Crystal & Symmetry & Case & Method & Remark & Electron affinity χ [eV] \\
\hline
HgCd$_{2}$S$_{2}$Te(100) & I-4m2 & film thickness 8.6 Å & PBEsol & - & 4.46 \\
SnW$_{2}$S$_{5}$Te & Cm & nanosheet, 2L & r²SCAN & doubtful & 5.49 \\